DFT results

HfO2:Ni (Pca2₁, 3.12% cation-site substitution, 1.56% of O sites vacant for charge balance), fully relaxed (zero stress), one Hf31NiO63 SQS realization, single ferroelectric domain, Voigt axes 1 ∥ long lattice vector and 3 ∥ P counted from fluorite by r²SCAN+rVV10 (remark: not checked against measurements) -> piezoelectric constant e33 -1.27 C/m², piezoelectric constant e31 -1.42 C/m², piezoelectric constant e32 -1.36 C/m², piezoelectric constant e15 -0.23 C/m², piezoelectric constant e24 0.59 C/m²
wurtzite-structure GaN with 16.7% of its cation sites occupied by Lu, (0001) film, -1% biaxial strain, one Ga40Lu8N48 SQS, single-domain by DFT-PBEsol (remark: not checked against measurements) -> piezoelectric constant e33 0.98 C/m², piezoelectric constant e31 -0.54 C/m², piezoelectric constant e15 -0.34 C/m², piezoelectric constant e31,f of a clamped film -0.92 C/m²
ZrO2:Ga (Pca2₁, 6.25% cation-site substitution, 1.56% of O sites vacant for charge balance), (111)-oriented film, ε = 0% (biaxial), one Zr30Ga2O63 special quasirandom structure, monodomain, x1 along the long cell axis, x3 along P referenced to fluorite by DFT (LDA) (remark: not checked against measurements) -> piezoelectric constant e33 -1.48 C/m², piezoelectric constant e31 -0.39 C/m², piezoelectric constant e32 -1.72 C/m², piezoelectric constant e15 -0.08 C/m², piezoelectric constant e24 1.08 C/m²
wurtzite AlN with Er on 25% of the cation sites, stress-free, one quasi-random Al36Er12N48 cell, single domain by DFT-r2SCAN (remark: not checked against measurements) -> piezoelectric constant e33 1.87 C/m², piezoelectric constant e31 -0.71 C/m², piezoelectric constant e15 -0.35 C/m², piezoelectric constant e31,f of a clamped film -1.55 C/m²
orthorhombic Pca2₁ Hf0.5Zr0.5O2, (101)-oriented film, ε = 0% (biaxial), one Hf16Zr16O64 special quasirandom structure, monodomain, x1 along the long cell axis, x3 along P referenced to fluorite by r²SCAN+rVV10 (remark: not checked against measurements) -> piezoelectric constant e33 -1.52 C/m², piezoelectric constant e31 -1.60 C/m², piezoelectric constant e32 -1.65 C/m², piezoelectric constant e15 -0.24 C/m², piezoelectric constant e24 0.68 C/m²
HfO2:La (Pca2₁, 6.25% cation-site substitution, 1.56% of O sites vacant for charge balance), (111)-oriented film, ε = -2% (biaxial), one Hf30La2O63 special quasirandom structure, monodomain, x1 along the long cell axis, x3 along P referenced to fluorite by DFT-PBEsol (remark: not checked against measurements) -> piezoelectric constant e33 -1.76 C/m², piezoelectric constant e31 -1.20 C/m², piezoelectric constant e32 -1.65 C/m², piezoelectric constant e15 -0.44 C/m², piezoelectric constant e24 0.68 C/m²
wurtzite Ga0.75Sc0.25N with B on 16.7% of the cation sites, stress-free, one quasi-random Ga28Sc12B8N48 cell, single domain by DFT-PBEsol (remark: not checked against measurements) -> piezoelectric constant e33 1.51 C/m², piezoelectric constant e31 -0.62 C/m², piezoelectric constant e15 -0.24 C/m², piezoelectric constant e31,f of a clamped film -1.33 C/m²
wurtzite GaN with In on 50% of the cation sites, stress-free, one quasi-random Ga24In24N48 cell, single domain by DFT-HSE06 (remark: not checked against measurements) -> piezoelectric constant e33 1.01 C/m², piezoelectric constant e31 -0.49 C/m², piezoelectric constant e15 -0.34 C/m², piezoelectric constant e31,f of a clamped film -0.81 C/m²